Calculated properties

IrCu7 (space group P4/mmm) was studied in PBEsol, where its cell parameter a equals 3.630 Å, its c lattice constant equals 7.191 Å, its theoretical density equals 11.17 g/cm3, its average distance from each atom to its closest neighbor equals 2.533 Å, its min. Ir–1NN distance equals 2.567 Å and its distance from iridium to the furthest atom in its first coordination sphere equals 2.587 Å.
ordered Sn0.375Ge0.625 (space group P-43m) was studied in r2SCAN, where its cell parameter a equals 6.019 Å, its theoretical density equals 5.476 g/cm3 and its average distance from each atom to its closest neighbor equals 2.559 Å.
Within PBE+D3(BJ), ordered In0.5Ga0.5S (space group P-6m2) is found to have a cell parameter a of 3.733 Å, a c lattice constant of 15.83 Å, a theoretical density of 4.324 g/cm3, an average distance from each atom to its closest neighbor of 2.445 Å, a min. S–1NN distance of 2.391 Å and a distance from sulfur to the furthest atom in its first coordination sphere of 2.499 Å.
gamma-titanium aluminide was studied in PBE, where its cell parameter a equals 2.825 Å, its c lattice constant equals 4.065 Å, its theoretical density equals 3.830 g/cm3 and its average distance from each atom to its closest neighbor equals 2.825 Å. In experiments on TiAl (tetragonal P4/mmm), a = 2.826, c = 4.074 Å (phase in multiphase Dy-doped Ti-Al alloy, XRD Rietveld refinement). In experiments on TiAl (γ, tetragonal, P4/mmm), the density is 3.84 g/cm³.
Y2Se2HI (space group Pmm2) (+3% (010) biaxial strain) was studied in PBEsol, where its cell parameter a equals 3.876 Å, its unit-cell parameter b equals 3.847 Å, its c lattice constant equals 9.862 Å, its theoretical density equals 5.236 g/cm3, its average distance from each atom to its closest neighbor equals 2.557 Å and its min. I–1NN distance equals 2.998 Å.
Within PBE, Ti6NbN7 (space group R-3m) (external pressure of 6 GPa) is found to have a cell parameter a of 2.994 Å, a c lattice constant of 51.69 Å, a theoretical density of 5.934 g/cm3, an average distance from each atom to its closest neighbor of 2.114 Å, a min. N–1NN distance of 2.097 Å and a distance from nitrogen to the furthest atom in its first coordination sphere of 2.195 Å.
HfZrTiN3 (space group P3m1) (under uniaxial strain of -2% in the [0001] direction) was studied in PBEsol, where its cell parameter a equals 3.157 Å, its c lattice constant equals 7.483 Å, its theoretical density equals 9.246 g/cm3, its average distance from each atom to its closest neighbor equals 2.187 Å, its min. Zr–1NN distance equals 2.235 Å and its distance from zirconium to the furthest atom in its first coordination sphere equals 2.275 Å.
Nb2CN (space group R-3m) (under uniaxial strain of +0.8% in the [0001] direction) was studied in PBE, where its cell parameter a equals 3.148 Å, its c lattice constant equals 15.62 Å, its theoretical density equals 7.869 g/cm3, its average distance from each atom to its closest neighbor equals 2.208 Å, its min. Nb–1NN distance equals 2.179 Å and its distance from niobium to the furthest atom in its first coordination sphere equals 2.295 Å.
Within PBEsol, In5GaAs2P4 (space group P1) (under uniaxial strain of -3% in the [010] direction) is found to have a cell parameter a of 6.831 Å, a unit-cell parameter b of 6.959 Å, a c lattice constant of 7.188 Å, a theoretical density of 5.092 g/cm3, an average distance from each atom to its closest neighbor of 2.467 Å and a min. P–1NN distance of 2.348 Å.
Within PBE, InAl2Sb3 (space group P3m1) (under uniaxial strain of +0.5% in the [1-100] direction) is found to have a cell parameter a of 4.514 Å, a c lattice constant of 11.01 Å, a theoretical density of 4.579 g/cm3, an average distance from each atom to its closest neighbor of 2.721 Å, a min. Al–1NN distance of 2.687 Å and a distance from aluminum to the furthest atom in its first coordination sphere of 2.741 Å.
Within PBEsol, Ge2BiSb3Se8 (space group C222) is found to have a cell parameter a of 8.028 Å, a unit-cell parameter b of 11.22 Å, a c lattice constant of 8.007 Å, a theoretical density of 6.224 g/cm3 and an average distance from each atom to its closest neighbor of 2.781 Å.
Al5GaAs6 (space group P31m) was studied in PBE, where its cell parameter a equals 7.003 Å, its c lattice constant equals 6.648 Å, its theoretical density equals 3.848 g/cm3 and its average distance from each atom to its closest neighbor equals 2.478 Å.